Calculated properties

At the r2SCAN+rVV10//rev-vdW-DF2 level, the surface reaction CH3CO_ads → CH3C_ads + O_ads on single-crystal Mo(110) (remark: the same calculation in rev-vdW-DF2 missed its lab check) shows an energy barrier for the surface reaction from the adsorbed initial state of 0.24 eV.